| crystal | space group | case | theory | result |
|---|---|---|---|---|
| AgNi$_{5}$Te$_{8}$ | I$\bar{4}$m2 | neutral vacant Ni site (Va$_{\mathrm{Ni}}$) (4-fold site), 28 atoms/cell | optB86b-vdW | DOS near E$_{F}$ (about ±0.4 eV) 0.633 states/eV per atom |
| Ge$_{5}$Si$_{7}$ | P$\bar{4}$m2 | neutral Ge self-interstitial (Ge$_{\mathrm{i}}$), supercell size: 48 atoms, chemical potential limit: Ge-rich | r²SCAN | formation energy E$_{f}$ 4.38 eV |